Calculations on PdZn$_5$ (Cmmm) with DFT-r2SCAN yield a field gradient Vzz (Pd) of -0.92 ×10²¹ V/m², a field gradient's asymmetry (Pd) of 0.13, a quadrupole coupling size (Pd) of 14.6 MHz and a highest NQR line (Pd) of 4.38 MHz.
Calculations on Li$_3$Mg$_2$ReO$_6$ (C2/m) with DFT-r2SCAN yield a field gradient Vzz (Mg) of 0.36 ×10²¹ V/m², a field gradient's asymmetry (Mg) of 0.40, a quadrupole coupling size (Mg) of 1.75 MHz, a highest NQR line (Mg) of 0.511 MHz, a field gradient Vzz (Re) of -18.0 ×10²¹ V/m² and a field gradient's asymmetry (Re) of 0.43.
Calculations on FeAlO(PO$_4$) (P2$_1$/c) with r2SCAN+U yield a field gradient Vzz (Fe) of 14.9 ×10²¹ V/m², a field gradient's asymmetry (Fe) of 0.37, a field gradient Vzz (Al) of 1.27 ×10²¹ V/m², a field gradient's asymmetry (Al) of 0.49, a quadrupole coupling size (Al) of 4.52 MHz and a highest NQR line (Al) of 1.30 MHz.
Calculations on Ca$_2$Ni$_6$SiB (R$\bar{3}$m) with DFT-r2SCAN yield a field gradient Vzz (Ca) of -0.19 ×10²¹ V/m², a field gradient's asymmetry (Ca) of 0.00, a quadrupole coupling size (Ca) of 0.189 MHz, a highest NQR line (Ca) of 0.040 MHz, a field gradient Vzz (Ni) of -1.67 ×10²¹ V/m² and a field gradient's asymmetry (Ni) of 0.19.
With DFT-r2SCAN, we obtain for Sr$_5$IrAg (C2/c) a field gradient Vzz (Ag) of 2.82 ×10²¹ V/m² and a field gradient's asymmetry (Ag) of 0.88.
With DFT-r2SCAN, we obtain for copper barium tin sulfide (P3$_1$21) a field gradient Vzz (Ba) of 7.57 ×10²¹ V/m², a field gradient's asymmetry (Ba) of 0.35, a quadrupole coupling size (Ba) of 43.2 MHz, a highest NQR line (Ba) of 22.0 MHz, a field gradient Vzz (Cu) of -1.57 ×10²¹ V/m² and a field gradient's asymmetry (Cu) of 0.51.
Calculations on Mn$_2$Co$_6$C (Fm$\bar{3}$m) with DFT-r2SCAN yield a field gradient Vzz (Mn) of 0.00 ×10²¹ V/m², a field gradient Vzz (Co) of -0.61 ×10²¹ V/m², a field gradient's asymmetry (Co) of 0.00, a quadrupole coupling size (Co) of 6.21 MHz, a highest NQR line (Co) of 1.33 MHz and a field gradient Vzz (C) of 0.00 ×10²¹ V/m².
Calculations on Mg$_4$IrPd$_2$ (R$\bar{3}$m) with DFT-r2SCAN yield a field gradient Vzz (Pd) of 5.07 ×10²¹ V/m², a field gradient's asymmetry (Pd) of 0.00, a quadrupole coupling size (Pd) of 81.0 MHz and a highest NQR line (Pd) of 24.3 MHz.
Calculations on Ca$_2$NiGa$_7$ (P$\bar{4}$m2) with DFT-r2SCAN yield a field gradient Vzz (Ca) of -0.97 ×10²¹ V/m², a field gradient's asymmetry (Ca) of 0.65, a quadrupole coupling size (Ca) of 0.962 MHz, a highest NQR line (Ca) of 0.197 MHz, a field gradient Vzz (Ni) of -0.65 ×10²¹ V/m² and a field gradient's asymmetry (Ni) of 0.00.
With r2SCAN+rVV10, we obtain for Au$_2$SbS$_2$ (C2/m) a field gradient Vzz (Sb) of -38.0 ×10²¹ V/m², a field gradient's asymmetry (Sb) of 0.31, a quadrupole coupling size (Sb) of 500 MHz, a highest NQR line (Sb) of 147 MHz, a field gradient Vzz (S) of -7.31 ×10²¹ V/m² and a field gradient's asymmetry (S) of 0.73.
Calculations on US2I2 (C2/m, monoclinic) with r2SCAN+rVV10 yield a field gradient Vzz (I) of -16.0 ×10²¹ V/m², a field gradient's asymmetry (I) of 0.55, a quadrupole coupling size (I) of 265 MHz and a highest NQR line (I) of 75.6 MHz.
With DFT-r2SCAN, we obtain for BiZn2O2(PO4) (Pnma) a field gradient Vzz (Bi) of -45.4 ×10²¹ V/m², a field gradient's asymmetry (Bi) of 0.24, a quadrupole coupling size (Bi) of 463 MHz, a highest NQR line (Bi) of 76.8 MHz, a field gradient Vzz (P) of -0.74 ×10²¹ V/m² and a field gradient's asymmetry (P) of 0.60.
Calculations on Y$_2$NpO$_6$ (Immm) with r2SCAN+U yield a field gradient Vzz (Y) of 3.14 ×10²¹ V/m² and a field gradient's asymmetry (Y) of 0.63.
With r2SCAN+U, we obtain for Rb$_2$ZnNp$_3$O$_{12}$ (C2/m) a field gradient Vzz (Rb) of 0.55 ×10²¹ V/m², a field gradient's asymmetry (Rb) of 0.21, a quadrupole coupling size (Rb) of 1.78 MHz, a highest NQR line (Rb) of 0.897 MHz, a field gradient Vzz (Zn) of -1.87 ×10²¹ V/m² and a field gradient's asymmetry (Zn) of 0.50.
With DFT-r2SCAN, we obtain for NaLuPdO$_3$ (C2/m) a field gradient Vzz (Na) of -0.64 ×10²¹ V/m², a field gradient's asymmetry (Na) of 0.86, a quadrupole coupling size (Na) of 1.60 MHz, a highest NQR line (Na) of 0.894 MHz, a field gradient Vzz (Lu) of -17.5 ×10²¹ V/m² and a field gradient's asymmetry (Lu) of 0.42.
Calculations on Ba$_2$IrSnN (P4/mmm) with r2SCAN+rVV10 yield a field gradient Vzz (Ba) of 12.9 ×10²¹ V/m², a field gradient's asymmetry (Ba) of 0.87, a quadrupole coupling size (Ba) of 73.9 MHz, a highest NQR line (Ba) of 41.4 MHz, a field gradient Vzz (Sn) of 18.2 ×10²¹ V/m² and a field gradient's asymmetry (Sn) of 0.00.
Calculations on LaSeS (P4/nmm) with DFT-r2SCAN yield a field gradient Vzz (La) of -3.19 ×10²¹ V/m², a field gradient's asymmetry (La) of 0.00, a quadrupole coupling size (La) of 15.9 MHz, a highest NQR line (La) of 3.40 MHz, a field gradient Vzz (Se) of -24.2 ×10²¹ V/m² and a field gradient's asymmetry (Se) of 0.00.
With r2SCAN+rVV10, we obtain for CuGa2Se3Cl (Cm) a field gradient Vzz (Cu) of 1.90 ×10²¹ V/m², a field gradient's asymmetry (Cu) of 0.90, a quadrupole coupling size (Cu) of 10.1 MHz, a highest NQR line (Cu) of 5.69 MHz, a field gradient Vzz (Cl) of 15.9 ×10²¹ V/m² and a field gradient's asymmetry (Cl) of 0.58.
Calculations on Pd6Cu5Se (Immm) with DFT-r2SCAN yield a field gradient Vzz (Se) of -1.83 ×10²¹ V/m² and a field gradient's asymmetry (Se) of 0.14.
With DFT-r2SCAN, we obtain for Zr$_6$BiSb (Pm$\bar{3}$) a field gradient Vzz (Zr) of 6.50 ×10²¹ V/m², a field gradient's asymmetry (Zr) of 0.13, a quadrupole coupling size (Zr) of 27.7 MHz, a highest NQR line (Zr) of 8.27 MHz, a field gradient Vzz (Bi) of 0.00 ×10²¹ V/m² and a field gradient Vzz (Sb) of 0.00 ×10²¹ V/m².
With DFT-r2SCAN, we obtain for Ta$_3$Be$_2$ (P4/mbm) a field gradient Vzz (Be) of 0.13 ×10²¹ V/m², a field gradient's asymmetry (Be) of 0.25, a quadrupole coupling size (Be) of 0.168 MHz and a highest NQR line (Be) of 0.085 MHz.
With r2SCAN+rVV10, we obtain for stannous fluoroborate (C2/m) a field gradient Vzz (Sn) of -5.57 ×10²¹ V/m², a field gradient's asymmetry (Sn) of 0.38, a field gradient Vzz (B) of 0.06 ×10²¹ V/m², a field gradient's asymmetry (B) of 0.33, a quadrupole coupling size (B) of 0.059 MHz and a highest NQR line (B) of 0.030 MHz.
With r2SCAN+rVV10, we obtain for C$_9$H$_5$N$_2$NiS$_2$ (C2/c) a field gradient Vzz (Ni) of 11.5 ×10²¹ V/m², a field gradient's asymmetry (Ni) of 0.96, a quadrupole coupling size (Ni) of 45.0 MHz and a highest NQR line (Ni) of 25.7 MHz.
Calculations on HgCdS$_2$ (P2$_1$/m) with r2SCAN+rVV10 yield a field gradient Vzz (Cd) of 20.2 ×10²¹ V/m² and a field gradient's asymmetry (Cd) of 0.41.
With DFT-r2SCAN, we obtain for YRuRhSi2 (I-4m2) a field gradient Vzz (Y) of -6.26 ×10²¹ V/m², a field gradient's asymmetry (Y) of 0.00, a field gradient Vzz (Ru) of 0.94 ×10²¹ V/m², a field gradient's asymmetry (Ru) of 0.00, a quadrupole coupling size (Ru) of 10.5 MHz and a highest NQR line (Ru) of 3.14 MHz.
With r2SCAN+rVV10, we obtain for C10H12AgN7O3 (P-1) a field gradient Vzz (Ag) of -20.2 ×10²¹ V/m² and a field gradient's asymmetry (Ag) of 0.39.
With r2SCAN+rVV10, we obtain for C11H10AgN3O3 (P2/c) a field gradient Vzz (Ag) of -17.9 ×10²¹ V/m² and a field gradient's asymmetry (Ag) of 0.42.
With DFT-r2SCAN, we obtain for Ba7Ge3N2 (Cmmm) a field gradient Vzz (N) of 0.10 ×10²¹ V/m², a field gradient's asymmetry (N) of 0.26, a quadrupole coupling size (N) of 0.051 MHz and a highest NQR line (N) of 0.041 MHz.
With r2SCAN+rVV10, we obtain for Cs$_3$Ru$_2$OCl$_{10}$ (I4/mmm) a field gradient Vzz (Ru) of 3.09 ×10²¹ V/m², a field gradient's asymmetry (Ru) of 0.00, a quadrupole coupling size (Ru) of 34.4 MHz, a highest NQR line (Ru) of 10.3 MHz, a field gradient Vzz (O) of 3.85 ×10²¹ V/m² and a field gradient's asymmetry (O) of 0.00.
With DFT-r2SCAN, we obtain for K$_2$Hg$_7$ (P$\bar{3}$m1) a field gradient Vzz (K) of -0.18 ×10²¹ V/m², a field gradient's asymmetry (K) of 0.00, a quadrupole coupling size (K) of 0.268 MHz and a highest NQR line (K) of 0.134 MHz.
Calculations on Zr$_2$V$_3$Co (Amm2) with DFT-r2SCAN yield a field gradient Vzz (Co) of 1.39 ×10²¹ V/m², a field gradient's asymmetry (Co) of 0.69, a quadrupole coupling size (Co) of 14.1 MHz and a highest NQR line (Co) of 2.87 MHz.
With DFT-r2SCAN, we obtain for Li$_3$Ru$_2$O$_6$ (C2/m) a field gradient Vzz (Ru) of 7.34 ×10²¹ V/m², a field gradient's asymmetry (Ru) of 0.57, a quadrupole coupling size (Ru) of 81.7 MHz and a highest NQR line (Ru) of 23.2 MHz.